Computed values

## Cd1 O4 Rb2 Sn1 (#82)
DFT-r2SCAN results
Sn–O nearest-neighbor distance: 1.96 Å
Cd–O nearest-neighbor distance: 2.18 Å
Rb–O nearest-neighbor distance: 2.78 Å

## Li1 Mn2 O6 Sb1 (#146)
r2SCAN+U results
formation enthalpy: -1.94 eV atom⁻¹

## Al1 S6 Ta3 (#193)
DFT-r2SCAN results
Al–S nearest-neighbor distance: 2.41 Å
Ta–S nearest-neighbor distance: 2.48 Å

## Ba2 Ga4 Sn1 Zn3 (#115)
DFT-r2SCAN results
zz component of the Ba electric-field-gradient tensor in its principal axis system: -3.91 ×10²¹ V/m²
η of the EFG at Ba: 0.96
absolute value of eQV_zz/h at the barium nucleus: 22.3 MHz
position of the highest-frequency peak in the barium NQR spectrum: 12.8 MHz
zz component of the Sn electric-field-gradient tensor in its principal axis system: -11.6 ×10²¹ V/m²
η of the EFG at Sn: 0.00

## Ag12 Ga1 Mg3 (#123)
DFT-r2SCAN results
PDOS(EF) of silver 4d orbitals per eV per atom of Ag: 0.040
PDOS(EF) of gallium 4s orbitals per eV per atom of Ga: 0.10
PDOS(EF) of gallium 4p orbitals per eV per atom of Ga: 0.64

## Ca2 Cl9 Cs3 In1 (#164)
r2SCAN+rVV10 results
normalized first moment of the occupied Cl 3p projected density of states about the VBM: -4.01 eV

## Pt2 Ta1 (#139)
DFT-r2SCAN results
remark: metallic, and in good metals electrons carry most of the heat
bulk/shear modulus ratio: 3.31
P-wave velocity VP: 4.41 km/s
shear sound velocity: 2.05 km/s
average elastic wave velocity vm: 2.30 km/s
ΘD: 271 K
minimum lattice thermal conductivity: 0.74 W/m-K

## MgRh2Pt8 (C2/m)
DFT-r2SCAN results
plasma energy ħω_p: 3.73 eV
vF,rms: 2.53 ×10⁵ m/s
ρλ: 10.2 ×10⁻¹⁶ Ω m²
plasma frequency along the direction where it is lowest: 3.36 eV
highest plasma frequency ωp in any direction: 4.22 eV
ρλ product along the best axis: 8.01 ×10⁻¹⁶ Ω m²

## C10H16Cl4CoN6O2 (C2/c)
r2SCAN+rVV10 results
total magnetic moment per atom: 0.08 μB/atom

## ordered Zr₀.₅Ti₀.₅Cr₂ (#164)
DFT-r2SCAN results
average Zr Bader charge: 1.23 e
average Ti Bader charge: 1.25 e
average Cr Bader charge: -0.62 e

## YMnAlO5 (Pbam)
r2SCAN+U results
effective electron mass in the c direction: 2.4 m0
electron effective mass along b: 3.5 m0
effective mass of electrons along the crystallographic a axis: 4.0 m0

## CsYFe2Cl8 (P-1)
r2SCAN+U+rVV10 results
mh* (18° from b*): 9.9 m0
effective mass of holes at 15° to the a-axis: 25 m0